AuCu2La2 (C2/m, No. 12)
functional: r2SCAN meta-GGA
occupation n_5d per Au atom: 9.5
DOS-weighted average of E − E_F over occupied Au 5d states: -5.33 eV

Ca3Sb2 (Pnma, No. 62)
functional: r2SCAN+rVV10
occupation n_5s per Sb atom: 1.8
VBM-referenced center of mass of the occupied Sb 5s partial DOS: -8.17 eV
occupation n_5p per Sb atom: 5.0
VBM-referenced center of mass of the occupied Sb 5p partial DOS: -1.25 eV

PdPt2Cu (Imma)
functional: r2SCAN meta-GGA
occupation n_4d per Pd atom: 9.3
DOS-weighted average of E − E_F over occupied Pd 4d states: -2.97 eV
occupation n_5d per Pt atom: 9.0
DOS-weighted average of E − E_F over occupied Pt 5d states: -3.30 eV
occupation n_3d per Cu atom: 9.8
DOS-weighted average of E − E_F over occupied Cu 3d states: -1.99 eV

GeO (Imm2, No. 44)
functional: r2SCAN+rVV10
occupation n_4s per Ge atom: 1.5
VBM-referenced center of mass of the occupied Ge 4s partial DOS: -5.11 eV
occupation n_4p per Ge atom: 1.4
VBM-referenced center of mass of the occupied Ge 4p partial DOS: -3.15 eV
occupation n_2p per O atom: 4.9
VBM-referenced center of mass of the occupied O 2p partial DOS: -4.53 eV